We ran r2SCAN+rVV10 on a surface O atom (bonded to Si, and to Mo of the adsorbate; 0.2 Å above the adsorbate-free surface's top heavy atom) beside the adsorbed product of the step O-H* + Mo(NtBu)2(NMe2)2 → O-Mo(NtBu)(NHtBu)(NMe2)2* on α-cristobalite SiO2(101) surface with 4.9 single silanol groups per nm² (adsorbate coverage of 0.61 per nm²) (remark: the product may have lower forms) and found that its internuclear distance of the oxygen-silicon bond is 1.58 Å and its d(O–Mo_ads) is 2.05 Å.